Calculated properties

Compound	Space group	Case	Theory	Remark	Result
Ta (elemental tantalum)	Im-3m	P_Ta at the (112) CTB, with an in-plane translation away from the ideal structure	DFT-r2SCAN	not checked against measurements; the reference site may not be converged	segregation energy (on the site nearest the fault plane, negative if bound) -0.275 eV; segregation energy (on the lowest site near the fault, negative if bound) -0.403 eV
m-phase HfO2 (P21/c) with a titanium content of 6.25% of all cations	-	coherent with the (111) plane of the polar phase at 0% biaxial strain, in its own most stable orientation, one SQS supercell (Hf30Ti2O64)	DFT-r2SCAN	not checked against measurements; the monoclinic phase is strongly distorted	energy relative to the polar Pca21 film 7.1 meV per formula unit
gas-phase dissociation InH(NEtMe)⁻ → InH⁻ + NEtMe	-	-	ωB97M-V//ωB97X-D3(BJ)	not checked against measurements	dissociation energy at 0 K 2.44 eV
bare RuAl(110)	-	S atom (in F3S; bonded to 3 F, and to Ru of the surface) of reacted SF6 (split into F3S (on Ru), 2 × F (on Al and Ru) and F (on Al)), coverage 1.00 per nm²	RPBE ΔSCF on r2SCAN+rVV10 geometries	not checked against measurements; other products may be lower	core-level S 2p3/2 binding-energy shift (relative to S bonded to 6 F in gaseous SF6, after adding the adsorbate-free surface's work function) -8.09 eV
the Σ3 (11-1)/(-1-15)[1-10] asymmetric tilt grain boundary in CsCl-type NiAl	-	-	DFT-r2SCAN	-	shortest Al-Al distance 2.60 Å; shortest Al-Ni distance 2.34 Å; shortest Ni-Ni distance 2.44 Å
Cu substituting for one Mo atom in the outermost plane of stepped Mo(321)	-	-	r2SCAN+rVV10 on rescaled rev-vdW-DF2 geometries	the same calculation in rev-vdW-DF2 missed its lab check on pure metals; run without spin, though it may be magnetic	substitution energy (Cu taken from solid Cu, Mo returned to solid Mo) -0.21 eV; segregation energy (from the like site 4.0 Å deep, negative if this site is favored) -1.38 eV
nitrogen substituting for oxygen in amorphous InGaZnO4	-	at an O site originally bonded to Ga at 1.92 Å, Zn at 2.00 Å, Ga at 2.11 Å, In at 2.25 Å, Fermi level at the conduction band minimum, against ½N2 and ½O2	DFT-r2SCAN	a learned potential made the glass; not checked against measurements, and a related check on crystals missed; a single hole may be bound too weakly; one site in one model	formation energy (charge 0) 4.81 eV
the gas-phase dissociative electron attachment e⁻ + AlMe(AsH3) → Al(AsH3)⁻ + CH3	-	-	PBE0-D3(BJ)//ωB97X-D3(BJ)	not checked against measurements	thermochemical threshold energy at 0 K 2.10 eV
isolated neutral Pd–Te diatomic system	-	lowest electronic state found, classical scattering, repulsive part of the potential, vs. center-of-mass energy	scalar-relativistic ωB97M-V	not checked against measurements	momentum-transfer cross section (at 100 eV) 5.35 Å²; momentum-transfer cross section (at 300 eV) 3.53 Å²; momentum-transfer cross section (at 1000 eV) 1.98 Å²; momentum-transfer cross section (at 3000 eV) 1.08 Å²
an O vacancy near the interface of amorphous HfO2 on amorphous InGaZnO4	-	0.7 Å into the amorphous HfO2 from interface 2, total charge +2, reaction: H in the O vacancy + H on a nearby anion → the vacancy + H2	DFT-r2SCAN	one path at one site in one model; the reactants have a lower arrangement; not checked against measurements	forward barrier 0.36 eV; reaction energy (final less initial state) 0.04 eV
Ni-substituted CoSi2(110) (one Co replaced in the terminating Co/Si plane)	-	-	r2SCAN+rVV10 on rescaled rev-vdW-DF2 geometries	the same calculation in rev-vdW-DF2 missed its lab check on pure metals	substitution energy (Ni taken from ferromagnetic solid Ni, Co returned to ferromagnetic solid Co) -0.37 eV; segregation energy (from the like site 3.8 Å deep, negative if this site is favored) -0.20 eV
O vacancy near the a-HfO2/monolayer-WSe2 interface	-	3-coordinated site (all Hf) in amorphous HfO2, 2.0 Å away from interface 2	r2SCAN+rVV10	one site in one model; the defect moves or rebonds away from this site; a lower structure may be missing; the same calculation in HSE06 missed its lab check	transition level above valence band of monolayer WSe2 (+2/0) 0.45 eV
interstitial H near the interface of pseudomorphic Si on Si0.75Ge0.25(001)	-	8.2 Å into the Si0.75Ge0.25 from interface 1, 2 Si neighbours at charge +1, 1 Si at charge -1	DFT-HSE06	one site in one model	net spin moment (charge state -1) 0.00 μB; length of the H atom's shortest bond, to Si (charge state -1) 1.668 Å; intrinsic atomic orbital (IAO) charge of the H atom (charge state -1) -0.23 e
elementary step CNH* + * → CN* + H* on Cu(111)	-	-	r2SCAN+rVV10//rev-vdW-DF2	the same calculation in rev-vdW-DF2 missed its lab check	activation barrier from the adsorbed reactant 0.87 eV
amorphous oxide of In and Ga in the atomic ratio 3:1	-	O atom (bonded to 2 In and 1 Ga; 2.90 Å from the defect) at interstitial H (charge +1; as a hydroxyl; nearest metals Ga at 2.3 Å, In at 2.6 Å, In at 2.8 Å, In at 3.0 Å and In at 3.0 Å)	LAK on r2SCAN geometries	such values missed their lab check; a learned potential made the glass	quadrupole coupling C_Q of ¹⁷O 4.54 MHz
MoAl5	R-3c	r2SCAN-optimized geometry	PBEsol + Boltzmann transport with a constant relaxation time	the same calculation in r2SCAN missed its lab check on Hall coefficients for a constant mean free path	ordinary weak-field Hall coefficient at 295 K (negative if electron-like) (field along a) -1.93 ×10⁻¹⁰ m³/C; ordinary weak-field Hall coefficient at 295 K (negative if electron-like) (field along c) -2.86 ×10⁻¹⁰ m³/C; ordinary weak-field Hall coefficient at 295 K (negative if electron-like) (averaged over directions) -2.24 ×10⁻¹⁰ m³/C